First-principles data

We ran ωB97X-D3(BJ) on gaseous IrI3⁺ (quartet, cation of: iridium triiodide) (remark: a ground state's spin is unsure) and found that its ZPE correction is 0.056 eV.
When silver at an interstitial site in tetragonal ordered Ge0.25Si0.75 (#115) (ordered structure, atoms exchanged with the bulk elements) is calculated with r²SCAN with HSE06 band edges (remark: a lower state may be missing; not checked against measurements), the defect formation energy at mid-gap is 2.32 eV and the q minimizing the formation energy E_f(q) at EF = Eg/2 above the VBM is 1 e.
When N2H4 adsorbate on a hydroxylated TiO2(001) anatase surface with a terminal OH coverage of 4.7 per nm² (molecular adsorption, coverage 0.78 nm⁻²) is calculated with r²SCAN+rVV10 (remark: the real surface's reconstruction is left out), the net Bader charge of the adsorbate is 0.18 e and the vacuum level shift upon adsorption is -0.87 eV.
When substitutional chromium on the gallium site in wurtzite GaN (charge +1, spin 1, about C3v symmetry, nucleus: N with 4 Ga at 1.94 to 1.95 Å, 3.75 Å from the atom with the most spin, mean of 6 alike) is calculated with PBEsol on HSE06 geometries, the a_iso(¹⁴N) is 0.64 MHz, the ¹⁴N dipolar HFCC A_dip (A∥ = A_iso + 2A_dip) is 0.12 MHz, the ¹⁴N nuclear quadrupole coupling constant is -0.10 MHz and the atomic spin population (Voronoi partitioning) is 0.003 electrons.
When the decomposition of surface-bound MoCl5 to surface-bound MoCl4 and Cl on Mo(110) with 3.6 coadsorbed C2H5 per nm² (lateral cell area: 1.12 nm²) is calculated with optB88-vdW//rev-vdW-DF2 (remark: the same calculation in rev-vdW-DF2 missed its lab check on clean surfaces' barriers; only an estimate, as no saddle converged; further bonds break past the saddle), the apparent activation energy relative to the gas-phase reactant is -5.65 eV.
When a Zn atom (bonded to 4 O; 3.40 Å from the defect) at an O vacancy (charge 0; the missing O was bonded to 1 In and 3 Zn; nearest metals In at 1.7 Å, Zn at 2.0 Å, Zn at 2.3 Å, Zn at 2.5 Å and Zn at 3.4 Å) in a-In–Ga–Zn–O with cation ratio In:Ga:Zn = 3:1:2 is calculated with LAK on r²SCAN geometries (remark: such values missed their lab check; a learned potential made the glass; it may ionize in a larger cell), the QCC C_Q for Zn-67 is 26.9 MHz.
When an In atom (bonded to 5 O and 1 H; to 5 O without the defect; 2.44 Å from the defect) at interstitial H (charge -1; as H on metal; nearest metals Ga at 1.7 Å, In at 2.1 Å, In at 2.4 Å, Zn at 2.8 Å and In at 3.0 Å) in a-In–Ga–Zn–O with cation ratio In:Ga:Zn = 1:2:1 is calculated with r2SCAN (remark: not checked against measurements; a learned potential made the glass; usually not the lowest form at this charge; includes a lasting rearrangement of the glass; without the cell's charged background, about 0.2 eV higher per unit of positive charge; with the core hole its sign may differ), the initial-state chemical shift of the In 1s binding energy from its mean in the defect-free film is -0.11 eV and the defect-induced initial-state shift in the In 1s binding energy of the same atom is -0.15 eV.
When V_O–2H complex near the interface of a-Al2O3 on a-InGaZn4O7 (z = 6.4 Å into amorphous InGaZn4O7, with z = 0 at interface 1) is calculated with HISS (remark: one site in one model; a metastable level in HSE06; the same calculation in HSE06 missed its lab check), the trap energy ET − EV for the +1/0 transition, with respect to the a-InGaZn4O7 valence band is 2.33 eV.
When charge-compensated Sc-doped tetragonal Hf0.5Zr0.5O2 (P42/nmc) with Sc on 12.5% of cation sites and vacancies on 3.12% of O sites (on a (001) polar-phase template at -2% epitaxial strain, in its own energetically favored orientation, one Hf14Zr14Sc4O62 quasirandom configuration) is calculated with LDA (remark: not checked against measurements), the average high-frequency dielectric constant ε∞ is 5.34.
When Al(111) + 10.9 Br/nm² (adsorbed on the bare surface) (A = 0.83 nm² per surface cell) is calculated with r²SCAN+rVV10 (remark: a rebuilt layer, which a real surface needn't reach), the broken back-bond count per simulation cell is 17.
We ran RPBE on the Sc vacancy on the Sc/Si-terminated (010) surface of CrB-type ScSi (ideal surface with the energetically preferred termination) (remark: the same calculation in r2SCAN missed its lab check on pure metals' adatoms) and found that its diffusion barrier Em along [001] is 2.79 eV, its ΔEf + ΔEm for diffusive transport along [001], stoichiometric crystal at 300 °C is 3.32 eV, its migration barrier across [001] is 2.97 eV and its diffusion activation energy Q = E_f + Em across [001], stoichiometric crystal at 300 °C is 3.50 eV.
When adsorbed C2H2 on Rh(111) with preadsorbed C at 4.0 atoms/nm² (lateral cell area: 1.01 nm²) is calculated with RPBE//rev-vdW-DF2 (remark: the same calculation in rev-vdW-DF2 missed its lab check on clean surfaces), the binding energy to the surface (negative if bound) is -1.74 eV and the coverage-induced change in adsorption energy from the clean surface (positive if weaker) is 0.36 eV.
When In-doped 4H-SiC (P6₃mc, 1.3×10²¹ cm⁻³, 2.78% of C sites substituted) (neutral dopant in a periodic supercell, hexagonal site with 4 Si neighbors, undoped r2SCAN lattice parameters, 3m site symmetry, without SOC) is calculated with LAK on r²SCAN geometries (remark: not checked against measurements; another form is close in energy, and other methods may prefer it), the VBM shift upon doping, with host-core alignment is -0.178 eV, the Bloch character retained by the valence band edge is 80 %, the In contribution to the valence band maximum is 0.7 %, the VB edge exchange splitting (minority spin minus majority spin) is 0.014 eV, the ΔE_CBM (doped minus undoped, host cores aligned) is -0.045 eV and the Bloch spectral weight of the CB edge is 86 %.
When the +2 charge state of the peroxide created when holes self-trap in amorphous InGaZnO4 with its density lowered to 4.75 g/cm³ (Fermi level at the conduction band minimum, against the perfect film) is calculated with r2SCAN (remark: a learned potential made the glass; not checked against measurements, and a related check on crystals missed), the standard deviation over sites at the top of the valence band of the formation energy (charge +2) is 0.20 eV.
We ran scalar-relativistic ωB97M-V on an isolated pair of neutral Ni and Pd atoms (lowest electronic state found, relative to the separate atoms) (remark: not checked against measurements) and found that its interaction energy at a separation of 1.3 Å is 30.50 eV, its interaction energy at a separation of 1.4 Å is 18.70 eV, its interaction energy at a separation of 1.5 Å is 11.21 eV, its interaction energy at a separation of 1.6 Å is 6.281 eV, its interaction energy at a separation of 1.8 Å is 1.256 eV and its interaction energy at a separation of 2 Å is -0.665 eV.
We ran LAK on r²SCAN geometries on an O atom (bonded to 3 In and 1 Zn; 3.63 Å from the defect) at interstitial H (charge -1; as H on metal; nearest metals In at 1.9 Å, Ga at 2.0 Å, Ga at 2.1 Å, Ga at 2.8 Å and Zn at 3.4 Å) in a-In–Ga–Zn–O with cation ratio In:Ga:Zn = 4:2:3 (remark: such values missed their lab check; a learned potential made the glass; usually not the lowest form at this charge) and found that its oxygen-17 quadrupolar coupling C_Q is 1.26 MHz.
We ran LAK on r²SCAN geometries on an In atom (neighbours O at 2.12, 2.12, 2.13, 2.19 and 2.27 Å; nearest metal In at 3.10 Å; 4.94 Å from the defect) at an O vacancy (charge +1; the missing O was bonded to 2 In, 1 Ga and 1 Zn; nearest metals Ga at 1.9 Å, In at 2.4 Å, In at 2.5 Å, Zn at 2.5 Å and In at 3.6 Å) in a-In–Ga–Zn–O with cation ratio In:Ga:Zn = 3:1:1 (remark: not checked against measurements; a learned potential made the glass; it may ionize in a larger cell; the isotropic part lacks core polarization; this form is never the stable one in HSE06) and found that its isotropic hyperfine interaction with the indium-115 nucleus is 234 MHz, its ¹¹⁵In hyperfine coupling tensor principal component (smallest in magnitude) is 231 MHz, its middle eigenvalue of the In-115 hyperfine matrix (ordered by magnitude) is 231 MHz and its largest-magnitude principal value of the ¹¹⁵In hyperfine tensor is 239 MHz.
We ran r²SCAN+rVV10 on planar-constrained hexagonal h-Ga0.75Sc0.25N with 2.08% of the cations replaced by Y (unstressed, disorder represented by a single Ga35Sc12YN48 quasirandom cell) (remark: not checked against measurements) and found that its lattice constant a is 3.430 angstrom and its c-axis lattice parameter is 4.574 angstrom.
We ran ωB97M-V/C-PCM//B3LYP-D4 on Si-Cl cleavage by HF2⁻(aq) in Si(OH)3-Cl (3 additional explicit water molecules, 1 M etchant, associative mechanism) (remark: this method missed its lab check; the change with temperature is unreliable) and found that its log10 k (Eyring, per bond, k in s⁻¹, 80 °C, 1 M etchant) is 7.7.
We ran r²SCAN+rVV10 on a free-standing (001) film of 4 cation layers cut from polar orthorhombic (Pca21) HfO2 (polar axis c, 1×2 cell, with 1 × (O²⁻ added on the positive face and O²⁻ taken off on the negative face) per 52 Å² cell, faces named by its polarization as cut) (remark: not checked against measurements; the film left that phase as it relaxed, and what it became depends on the search) and found that its average cation Bader charge in cation layer 1 (counted from the positive polar surface) is 2.57 e, its average cation Bader charge in cation layer 2 (counted from the positive polar surface) is 2.64 e, its average cation Bader charge in cation layer 3 (counted from the positive polar surface) is 2.65 e and its average cation Bader charge in cation layer 4 (counted from the positive polar surface) is 2.57 e.
We ran unimolecular rate theory on PBE0-D3(BJ) on gaseous MoHCp(CO)3 (10 Pa partial pressure, N2 buffer gas at 100 Pa) (remark: the same calculation in ωB97M-V missed its lab check on main-group rates; a ground state's spin is unsure) and found that its log10 of the upper limit to the total single-step unimolecular decomposition rate in s⁻¹ at 100 °C is -14.5, its log10 of the upper limit to the total single-step unimolecular decomposition rate in s⁻¹ at 200 °C is -7.6, its log10 of the upper limit to the total single-step unimolecular decomposition rate in s⁻¹ at 300 °C is -3.2, its log10 of the upper limit to the total single-step unimolecular decomposition rate in s⁻¹ at 400 °C is -0.1 and its temperature giving an upper bound of 0.01 s⁻¹ on the total first-order rate constant for one-step unimolecular decomposition is 335 °C.
When vanadium at an interstitial site in Si-I (charge 0, spin 5/2, about Td symmetry, nucleus: Si with 4 Si at 2.36 Å, 6.09 Å from the atom with the most spin, mean of 24 alike) is calculated with PBEsol on HSE06 geometries (remark: the ground state is unsure; the isotropic part lacks core polarization), the isotropic part of the ²⁹Si hyperfine tensor is -3.27 MHz and the ²⁹Si anisotropic hyperfine parameter b (with A∥ = a + 2b) is -0.16 MHz.
We ran r²SCAN+rVV10 on the band of the torsion of CH3 bonded to N (4 modes per cell) at the reacting site after the step Ge-H* + Hf(NEtMe)4 → Ge-Hf(NEtMe)3* + HNEtMe on H-saturated Ge(100)-2×1 (two H per dimer, one on each Ge) (A_cell = 1.3 nm²) (remark: not checked against measurements; this method's intensities are noisy on Si and Ge, and weak ones by twofold or more; the product may have lower forms) and found that its absolute IR intensity A per cell (E-field perpendicular to the surface) is 5.7 km/mol.
We ran HSE06 + Boltzmann transport with a constant mean free path on orthorhombic Sc2Pt3Si2 (scandium platinum silicide) (#55) (after r2SCAN structural relaxation, unit cell with c < a < b) (remark: not checked against measurements) and found that its transverse ordinary magnetoresistance Δρ/ρ0 (three-axis mean, B × mean free path = 100 T·nm) is 1.1 %, its transverse ordinary magnetoresistance Δρ/ρ0 (three-axis mean, B × mean free path = 1000 T·nm) is 54 %, its ordinary (orbital) longitudinal magnetoresistance averaged over three axes at a field–mean-free-path product of 100 T nm is 0.26 % and its ordinary (orbital) longitudinal magnetoresistance averaged over three axes at a field–mean-free-path product of 1000 T nm is 9.0 %.
We ran r²SCAN with HSE06 band edges on Mo on Ti's site in tetragonal PbTiO3 (P4mm) (with the pure elements as reservoirs) (remark: not checked against measurements) and found that its defect formation energy at mid-gap is 3.65 eV and its q minimizing the formation energy E_f(q) at EF = Eg/2 above the VBM is 2 e.
We ran r²SCAN+rVV10 on a cluster of 4 Cu atoms on the clean W termination of WC(0001) (lowest-energy flat-lying configuration) and found that its shortest Cu-Cu distance in the cluster is 2.45 angstrom, its nearest-neighbor distance to a surface W atom is 2.43 angstrom, its Bader charge transfer from the cluster to the support (positive when the cluster loses electrons) is -0.95 e, its cluster-projected net spin moment, Hirshfeld scheme is 0.0 Bohr magnetons and its cluster–substrate binding energy excluding the relaxation of the detached cluster (positive = bound) is 9.80 eV.
When breakdown of Al(C2H5)3I already adsorbed on Al/Sc-terminated Al3Sc(111) into Al(C2H5)2I* and C2H5* is calculated with harmonic transition-state theory on rev-vdW-DF2 (remark: this method missed its lab check on barriers; an adsorbate has partly split; no saddle, as the path falls straight to the products), the base-10 logarithm of the per-site reverse rate constant in s⁻¹ at 300 °C and unit coverages is 2.5.
We ran r2SCAN on Rh on Al's site in alpha-Al2O3 (R-3c) (net spin 0 μB at charge 0 and 1 μB at charge -1) (remark: this method missed its lab check) and found that its acceptor level (0/-) above Ev is 4.66 eV and its acceptor level (0/-) below Ec is 2.50 eV.
We ran HSE06 on substitutional zirconium on the aluminum site in zinc-blende AlAs (#216) (remark: less sure for a partly filled d or f shell; this method missed its lab check) and found that its donor level (+/0) above Ev is 1.52 eV and its donor level (+/0) below Ec is 0.57 eV.
We ran PBEsol (partly with r²SCAN force constants) + T-matrix and Boltzmann transport on hydrogen at an interstitial site in wurtzite BeO (#186) (-1 charge state, 1 × 10²⁰ defects per cm³, excluding scattering by free carriers, isotropic average) (remark: the same calculation in r2SCAN missed its lab check on dopants that give free carriers; the defect's scattering is probably a little low) and found that its κph at T = 200 K is 350 W m⁻¹ K⁻¹, its κph at T = 400 K is 157 W m⁻¹ K⁻¹ and its κph at T = 600 K is 106 W m⁻¹ K⁻¹.
We ran r2SCAN on InGaZnO4:Tl (R3m, 25% substitution on the In site, [Tl] = 3.1×10²¹ cm⁻³) (layered Ga/Zn ordering, periodically repeated neutral impurities, r2SCAN lattice of the pure host crystal, spin-orbit coupling not included) (remark: not checked against measurements) and found that its CB velocity ratio (doped/undoped, corrected for zone folding, at the EF expected for 1 e⁻ per dopant) is 0.98, its unfolded conduction band (CB) weight at the Fermi level for an electron density equal to the dopant density is 73 %, its thallium admixture in the conduction band at the level reached if each dopant gave one electron is 26 % and its wavefunction weight of the undoped conduction band on the replaced atom, at the nominal Fermi level for one electron per impurity atom is 6.0 %.
When an N atom (in C6H18HfN3; bonded to 2 C and Hf; one of 3 alike) of the adsorbed product of the step Si-H* + Hf(NMe2)4 → Si-Hf(NMe2)3* + HNMe2 on 4H-SiC(0001) with a full monolayer of hydrogen atop the surface silicon atoms (adsorbed at a surface density of 1.02 × 10¹⁴ per cm²) is calculated with PBEsol ΔSCF on r²SCAN+rVV10 geometries (remark: not checked against measurements; the product may have lower forms), the ΔEB(N 1s) vs. N bonded to 2 C and 1 Hf in Hf(NMe2)4(g) is 0.30 eV.